Calculated properties

With DFT-LDA, we obtain for C40 CrSi2 (remark: doubtful: it includes the strain energy of another functional's geometry) a formation energy per atom of -0.39 eV/atom. When it is measured, the formation enthalpy is -23.1 kcal/mol (298 K).
Calculations on PtAg3 [P-6m2, #187] with GGA-PBEsol yield an elastic stiffness c33 of 241.6 GPa, an elastic stiffness c44 of 32.40 GPa and a Voigt-Reuss-Hill Poisson ratio ν_VRH of 0.353.
Calculations on ScMo2In4 [I4/mmm, #139] with HISS yield a compression modulus of 130 GPa.
Calculations on a Mn dopant on a Ti site in ordered Zr0.5Ti0.5TaSi4 [Pmm2, #25] (1 in 4) with r²SCAN yield a density of states within about 0.4 eV of the Fermi energy of 0.351 states/eV per atom, an electron spin polarization in an energy window around EF of -3.19 %, a net spin magnetic moment per cell of 3.681 μ_B and a largest on-site spin moment of 3.239 μ_B.
Calculations on a (1 0 0) slab of Ba2InTe4 [P2_1/m, #11] (7.8 Å film) with DFT-LDA yield a calculated band gap of 0.00 eV.
Calculations on a neutral missing Ti atom (site 2 of 3) in NbTi5O12 [C2/m, #12] (36-atom cell) with r²SCAN yield a mean outward displacement of first-shell atoms from the defect site of 0.149 Å and a largest displacement of a host atom of 0.235 Å.
Calculations on LiW15 [R-3m, #166] (far pair) with mBEEF yield a density of states within about 0.4 eV of the Fermi energy of 0.467 states/eV per atom.
Calculations on neutral antisite As on the P sublattice (site 2 of 2) in In3PAsSb [Pmm2, #25] (24-atom cell) with r²SCAN yield a mean outward displacement of first-shell atoms from the defect site of 0.057 Å and a largest displacement of a host atom of 0.060 Å.
With MS1, we obtain for a (1 0 0) slab of Al2MoO6 [P4_2/mnm, #136] (9.0 Å film) a calculated Eg (direct) of 0.941 eV.
Calculations on a Hg dopant on an In site in CoNi2InSb [P-6m2, #187] (1 in 6) with r²SCAN (remark: doubtful: it includes the strain energy of another functional's geometry) yield an energy of substitution of 0.95 eV.
With GGA-PBEsol, we obtain for CaZrFe4Si4 [P4/mmm, #123] an a-axis length of 3.862 Å and a unit cell dimension c of 9.451 Å.
With AM05, we obtain for the (100) surface of Au4CuGa [Cmmm] (8.3 Å film) an E_vac − EF of 4.65 eV.
Calculations on LaAu9Zn3 [P-1, #2] with SOGGA yield a density of states within about 0.4 eV of the Fermi energy of 0.352 states/eV per atom.
Calculations on a (10-10) slab of HfRhAs [P-62m, #189] (11.4 Å film) with GGA-PBEsol yield a density of states within about 0.2 eV of the Fermi energy of 0.670 states/eV per atom.
With HSE, we obtain for Co substituting for Cu in NiCu2Sn4 [R-3m] (1 in 8) (remark: doubtful: it includes the strain energy of another functional's geometry) an energy of substitution of 0.34 eV.
With r²SCAN, we obtain for Pd7Sn7Pb [Pm, #6] a density of states within about 0.4 eV of the Fermi energy of 0.366 states/eV per atom and a formation energy referenced to the P2/m phases of Pd7Sn8 and Pd7Pb8 of 9.170 meV/atom.